Calculated properties

| compound | symmetry | system | method | remark | result |
|---|---|---|---|---|---|
| TiNi15Al4 | P4/mmm | - | LDA | doubtful | DOS near EF (about ±0.4 eV) 0.800 states/eV per atom |
| CrMn3O8 | C2/m | +1.6% uniaxial strain along [001], other dimensions held | PBE | - | DOS near EF (about ±0.4 eV) 0.298 states/eV per atom; spin polarisation near the Fermi level -45.16 %; largest on-site spin moment 2.548 μ_B; strain-induced change in total energy 1.831 meV/atom; axial stress under uniaxial loading (tensile positive) 4.428 GPa |
| sodium cobalt fluoride (Na2Co3F8) | R-3m | - | PBEsol | - | DOS near EF (about ±0.4 eV) 0.728 states/eV per atom; spin polarisation near the Fermi level -100 %; largest on-site spin moment 2.614 μ_B |
| Co5Pd3Si2Ge2 | Pmm2 | at 1.5 gigapascals | PBE | - | DOS near EF (about ±0.4 eV) 0.783 states/eV per atom; spin polarisation near the Fermi level -18.11 %; largest on-site spin moment 0.644 μ_B |